First-principles data

* ordered Hf0.5Zr0.5O2 (space group Pc), complex of substitutional Y on the Hf site and substitutional La on the Zr site, polar orthorhombic phase, Hf and Zr in alternate (001) planes, charge -1, spin 1/2, about C1 symmetry, nucleus: Y with 7 O at 2.19 to 2.31 Å, part of the defect, 4.5 Å from the atom with the most spin: HSE06 (remark: this charge is never the stable one; the isotropic part lacks core polarization) isotropic hyperfine constant a of yttrium-89 -0.03 MHz, ⁸⁹Y uniaxial hyperfine constant (A∥ − a_iso)/2 -0.03 MHz